Task: estimate the DFT-LDA result for BaO (F$\bar{4}$3m, #216).
Answer: direction-averaged optical dielectric constant 3.983, direction-averaged n(0) 1.996 and signed birefringence (n$_ε$ − n$_ω$) 0.000
When BaO (Fm-3m) is measured, the electronic permittivity is 3.9 (square of refractive index). When BaO (rock-salt, Fm-3m) is measured, the refractive index is 1.98 (at 589 nm).

Task: estimate the r2SCAN meta-GGA result for MgScPdCu (F-43m).
Answer: resistivity ρ at 300 K 11.9 uOhm cm

Task: estimate the HISS result for ZrTi$_2$Pd$_3$Zn$_6$ (Imm2, #44).
Answer: calculated bandgap 0.00 eV

Task: estimate the r2SCAN meta-GGA result for MoCo$_4$Al$_3$ (P4/mmm, #123).
Answer: N(E) within ~0.2 eV of E$_F$ 0.342 states/eV per atom, spin polarisation in the vicinity of the Fermi level 76.10 % and maximum local spin moment 0.915 Bohr magnetons

Q: What does r2SCAN meta-GGA give for Hf$_2$TiRh$_9$ (P$\bar{3}$m1, #164)?
A: The N(E) within ~0.4 eV of E$_F$ is 0.842 states/eV per atom.

Q: What does r2SCAN meta-GGA give for SnGe$_3$Se$_2$Te$_2$ (Cm, #8)?
A: The harmonic average of the effective mass of holes over crystal directions is 0.237 mₑ.

Task: estimate the DFT (PBEsol) result for Ba$_2$PbS$_3$ (P$\bar{3}$m1, #164).
Answer: Voigt–Reuss–Hill shear modulus 26.29 GPa, Hill-averaged Young's modulus 67.22 GPa, elastic tensor component C$_{11}$ 83.19 GPa, elastic tensor component C$_{12}$ 28.21 GPa and elastic tensor component C$_{13}$ 39.64 GPa

Q: What does BLYP give for La$_3$Zn$_2$Ga (P4/mmm, #123) (biaxially strained by +1.5% in the (100) plane, cell otherwise fixed)?
A: The N(E) within ~0.2 eV of E$_F$ is 1.196 states/eV per atom, the strain energy per atom is 3.644 meV atom⁻¹ and the average in-plane stress (tensile positive) is 1.215 GPa.